Calculated properties

bare Cu(111) vs. a-SiO2 (4.1 OH/nm²), initial uptake of HfCl4 after the inhibitor pyrrole (100 Pa; a layer with a one-molecule gap in each cell wherever it stays), precursor at 10 Pa
functional: transition-state theory on optB88-vdW//r²SCAN+rVV10 (no better than guessing on published processes)
remark: r2SCAN+rVV10 missed its lab check on sticking probabilities; first steps on ideal surfaces, not a film's selectivity; one patch of a glass that a learned potential made; the limits are for a further step that takes 1 s or no time; the slab has a lower form; this approach missed its lab check on selectivity; uptake on Cu(111) is rough; uptake on SiO2 is rough
lower limit of log10 of the uptake rate on Cu(111) over that on SiO2 (150 °C): -8.1
lower limit of log10 of the uptake rate on Cu(111) over that on SiO2 (250 °C): -9.6
lower limit of log10 of the uptake rate on Cu(111) over that on SiO2 (350 °C): -10.5
upper limit of log10 of the uptake rate on Cu(111) over that on SiO2 (150 °C): 0.0
upper limit of log10 of the uptake rate on Cu(111) over that on SiO2 (250 °C): 0.0
upper limit of log10 of the uptake rate on Cu(111) over that on SiO2 (350 °C): 0.0